Computed values

crystal & symmetry & case & functional & remark & result \\
\hline
Ag2CdSiTeS3 & Cm & (110) face, half a plane of Cd termination above Te, from the bulk band edges & r²SCAN & - & ionization potential 4.9 eV \\
V3S & P42/nbc & dilute Al solute & r²SCAN & it replaces S; with a chemical potential of -2.64 eV for the replaced atom & heat of solution from its element -0.34 eV \\
Sr2Sc2(B2O5)(BO3)2 & P-1 & Li on Sr's site, in the growth that favours it most & r2SCAN with HSE06 band edges & further charges may be stable & formation energy with Fermi level at valence band top (charge 0) 2.01 eV; formation energy with Fermi level at valence band top (charge -1) 3.58 eV \\
GeVTe6 & C2/m & (201) face, half a plane of Te termination above Te, Te, half a plane of Te and V & r2SCAN+rVV10 & - & surface energy 0.2 J/m2 \\